Calculations on Li2SrSnS4 (I-42m) with r²SCAN yield a total (electronic + ionic) dielectric constant of 9.9.